DFT results

formula; case; method; remark; ΔE_mix vs. isostructural 2D AlTe and 2D AlSe [meV per atom]
Al6TeSe5; 2D sheet; WC; doubtful: it includes the strain energy of another functional's geometry; 5.429